| Formula | System | Method | Remark | Result |
|---|---|---|---|---|
| amorphous In-Ga-Zn-O (In:Ga:Zn = 3:2:1) | O atom (of a hydroxyl; neighbours Ga at 1.87 Å (which has 4 O), In at 2.07 Å (6 O); H at 1.019 Å; 1.02 Å from the defect) at interstitial H (charge +1; as a hydroxyl; nearest metals Ga at 2.4 Å, In at 2.6 Å, In at 2.9 Å, In at 2.9 Å and In at 3.1 Å), spectral broadening 1 eV, measured ZnO peak used as the energy calibration standard | LAK with a full core hole on r2SCAN geometries | such values missed their lab check; a learned potential made the glass; includes a lasting rearrangement of the glass | O K-edge absorption onset at a cross section of 0.25 Mb 533.37 eV; O K-edge XAS centroid (528–548 eV) 539.74 eV; O K-edge XANES peak energy (peak 1 of 2) 536.0 eV; E_peak (O K-edge XAS, 2nd of 2 peaks) 538.9 eV |
| non-crystalline Ga-Zn oxide of metal composition Ga:Zn = 2:1 | O atom (neighbours Ga at 1.84 Å (which has 4 O), Ga at 1.87 Å (4 O), Ga at 2.05 Å (5 O), Zn at 2.37 Å (6 O)), defect-free, melt-quenched sample 3, broadened by 1 eV, energy scale aligned to the experimental peak of ZnO | r2SCAN with half a core hole | such values missed their lab check; a learned potential made the glass | O K-edge absorption onset at a cross section of 0.25 Mb 533.16 eV; O K-edge XAS centroid (528–548 eV) 539.24 eV; O K-edge XANES peak energy (peak 1 of 2) 536.5 eV; E_peak (O K-edge XAS, 2nd of 2 peaks) 540.1 eV |
| amorphous In-Ga-Zn oxide (In:Ga:Zn = 2:1:2) | O atom (neighbours Ga at 1.91 Å (which has 3 O), Ga at 1.98 Å (5 O), Zn at 2.03 Å (4 O), In at 2.29 Å (6 O); 2.97 Å from the defect) at an O vacancy (charge 0; the missing O was bonded to 1 In, 1 Ga and 1 Zn; nearest metals Ga at 1.6 Å, In at 1.6 Å, Zn at 2.0 Å, In at 3.3 Å and Zn at 3.4 Å), 1 eV broadening, energy scale calibrated to ZnO's measured peak | LAK with a full core hole on r2SCAN geometries | such values missed their lab check; a learned potential made the glass | O K-edge absorption onset at a cross section of 0.25 Mb 532.05 eV; O K-edge XAS centroid (528–548 eV) 538.95 eV; O K-edge XANES peak energy (peak 1 of 4) 533.8 eV; E_peak (O K-edge XAS, 2nd of 4 peaks) 536.4 eV; position of the 3rd of 4 oxygen K-edge X-ray absorption peaks 539.2 eV; O K-edge NEXAFS peak position (4th of 4) 540.5 eV |
| amorphous In-Ga-Zn-O (In:Ga:Zn = 10:1:1) | O atom (of a hydroxyl; neighbours In at 2.14 Å (which has 6 O), In at 2.25 Å (6 O), In at 2.30 Å (6 O); H at 0.989 Å; 0.99 Å from the defect) at interstitial H (charge +1; as a hydroxyl; nearest metals In at 2.4 Å, In at 2.6 Å, In at 2.7 Å, In at 2.8 Å and In at 3.1 Å), spectral broadening 1 eV, measured ZnO peak used as the energy calibration standard | r2SCAN with half a core hole | such values missed their lab check; a learned potential made the glass | O K-edge absorption onset at a cross section of 0.25 Mb 533.38 eV; O K-edge XAS centroid (528–548 eV) 540.05 eV; O K-edge XANES peak energy (peak 1 of 2) 536.1 eV; E_peak (O K-edge XAS, 2nd of 2 peaks) 540.6 eV |
| amorphous In-Ga-Zn-O (In:Ga:Zn = 2:3:1) | O atom (neighbours Ga at 1.90 Å (which has 5 O), In at 2.16 Å (5 O), In at 2.17 Å (6 O); 3.92 Å from the defect) at an O vacancy (charge 0; the missing O was bonded to 1 In and 2 Ga; nearest metals Ga at 1.4 Å, Ga at 1.7 Å, In at 2.3 Å, Ga at 3.5 Å and Zn at 3.6 Å), spectral broadening 1 eV, measured ZnO peak used as the energy calibration standard | LAK with a full core hole on r2SCAN geometries | such values missed their lab check; a learned potential made the glass | O K-edge absorption onset at a cross section of 0.25 Mb 531.85 eV; O K-edge XAS centroid (528–548 eV) 538.23 eV; O K-edge XANES peak energy (peak 1 of 3) 533.7 eV; E_peak (O K-edge XAS, 2nd of 3 peaks) 537.5 eV; position of the 3rd of 3 oxygen K-edge X-ray absorption peaks 542.0 eV |
| non-crystalline In-Ga oxide of metal composition In:Ga = 1:2 | O atom (neighbours Ga at 1.82 Å (which has 4 O), Ga at 1.85 Å (4 O), In at 2.16 Å (6 O); 3.89 Å from the defect) at an O vacancy (charge +2; the missing O was bonded to 1 In and 2 Ga; nearest metals Ga at 2.1 Å, Ga at 2.2 Å, In at 2.9 Å, In at 3.3 Å and Ga at 3.4 Å), spectral broadening 1 eV, measured ZnO peak used as the energy calibration standard | r2SCAN with a full core hole | such values missed their lab check; a learned potential made the glass | O K-edge absorption onset at a cross section of 0.25 Mb 532.56 eV; O K-edge XAS centroid (528–548 eV) 538.72 eV; O K-edge XANES peak energy (peak 1 of 4) 534.3 eV; E_peak (O K-edge XAS, 2nd of 4 peaks) 536.6 eV; position of the 3rd of 4 oxygen K-edge X-ray absorption peaks 539.1 eV; O K-edge NEXAFS peak position (4th of 4) 540.7 eV |
| amorphous In-Zn oxide (In:Zn = 1:1) | O atom (of a hydroxyl; neighbours In at 2.26 Å (which has 5 O), In at 2.27 Å (6 O), In at 2.37 Å (6 O); H at 0.978 Å; 0.98 Å from the defect) at interstitial H (charge +1; as a hydroxyl; nearest metals In at 2.6 Å, In at 2.7 Å, In at 2.7 Å, In at 2.8 Å and In at 2.9 Å), 1 eV broadening, energy scale calibrated to ZnO's measured peak | LAK with a full core hole on r2SCAN geometries | such values missed their lab check; a learned potential made the glass | O K-edge absorption onset at a cross section of 0.25 Mb 533.37 eV; O K-edge XAS centroid (528–548 eV) 538.91 eV; O K-edge XANES peak energy (peak 1 of 2) 535.1 eV; E_peak (O K-edge XAS, 2nd of 2 peaks) 538.7 eV |
| amorphous In-Ga oxide (In:Ga = 2:1) | O atom (neighbours In at 2.11 Å (which has 6 O), In at 2.13 Å (5 O), In at 2.23 Å (5 O), In at 2.25 Å (6 O)), defect-free, quenched sample 5, 1 eV broadening, energy scale calibrated to ZnO's measured peak | r2SCAN with a full core hole | such values missed their lab check; a learned potential made the glass | O K-edge absorption onset at a cross section of 0.25 Mb 531.69 eV; O K-edge XAS centroid (528–548 eV) 538.50 eV; O K-edge XANES peak energy (peak 1 of 2) 533.2 eV; E_peak (O K-edge XAS, 2nd of 2 peaks) 539.7 eV |
| non-crystalline Ga-Zn oxide of metal composition Ga:Zn = 1:1 | O atom (neighbours Ga at 1.91 Å (which has 5 O), Zn at 1.96 Å (4 O), Zn at 1.97 Å (4 O), Zn at 2.29 Å (4 O)), defect-free, melt-quenched sample 3, broadened by 1 eV, energy scale aligned to the experimental peak of ZnO | LAK with a full core hole on r2SCAN geometries | such values missed their lab check; a learned potential made the glass | O K-edge absorption onset at a cross section of 0.25 Mb 532.25 eV; O K-edge XAS centroid (528–548 eV) 538.47 eV; O K-edge XAS peak position (only peak) 534.6 eV |
| amorphous In-Ga oxide (In:Ga = 3:1) | O atom (of those within 4 Å) whose 1s level changes most at an O vacancy (charge 0) | r2SCAN with half a core hole | such values missed their lab check; a learned potential made the glass; some sites may ionize in a larger cell; some sites aren't minima in HSE06; some sites include a lasting rearrangement of the glass | O K-edge XAS onset energy averaged over 28 sites (at a cross section of 0.25 Mb, broadened by 1 eV, aligned to the experimental ZnO peak) 531.19 eV; O K-edge onset (σ = 0.25 Mb, 1 eV broadening, calibrated to expt. ZnO peak, min. of 28 sites) 529.41 eV; max E_onset of the O K edge (28 sites, σ_abs = 0.25 Mb, broadening 1 eV, aligned to exp. ZnO peak) 532.06 eV; spread (1 s.d.) of the X-ray absorption onset at the oxygen K edge among 28 sites 0.53 eV; mean O K-edge leading-edge position at 0.25 Mb for the 10 sites with 2 In and 1 Ga in the first coordination shell (1 eV broadening, calibrated to the experimental ZnO peak position) 531.31 eV; mean O K-edge leading-edge position at 0.25 Mb for the 3 sites with 2 In and 2 Ga in the first coordination shell (1 eV broadening, calibrated to the experimental ZnO peak position) 531.34 eV |
| amorphous In-Ga-Zn-O (In:Ga:Zn = 1:2:1) | O atom (neighbours Ga at 1.86 Å (which has 4 O), Ga at 1.88 Å (4 O), Zn at 1.90 Å (3 O); 2.85 Å from the defect) at an O vacancy (charge +2; the missing O was bonded to 1 In, 1 Ga and 2 Zn; nearest metals Ga at 2.5 Å, In at 2.6 Å, Zn at 2.6 Å, Zn at 3.4 Å and Ga at 3.5 Å), spectral broadening 1 eV, measured ZnO peak used as the energy calibration standard | LAK with a full core hole on r2SCAN geometries | such values missed their lab check; a learned potential made the glass | O K-edge absorption onset at a cross section of 0.25 Mb 532.35 eV; O K-edge XAS centroid (528–548 eV) 538.68 eV; O K-edge XANES peak energy (peak 1 of 3) 533.8 eV; E_peak (O K-edge XAS, 2nd of 3 peaks) 535.8 eV; position of the 3rd of 3 oxygen K-edge X-ray absorption peaks 537.4 eV |
| non-crystalline In-Zn oxide of metal composition In:Zn = 5:1 | O atom (neighbours In at 2.19 Å (which has 5 O), In at 2.21 Å (5 O), In at 2.23 Å (6 O), In at 2.34 Å (5 O)), defect-free, melt-quenched sample 4, broadened by 1 eV, energy scale aligned to the experimental peak of ZnO | LAK with a full core hole on r2SCAN geometries | such values missed their lab check; a learned potential made the glass | O K-edge absorption onset at a cross section of 0.25 Mb 531.21 eV; O K-edge XAS centroid (528–548 eV) 538.12 eV; O K-edge XANES peak energy (peak 1 of 2) 532.9 eV; E_peak (O K-edge XAS, 2nd of 2 peaks) 536.7 eV |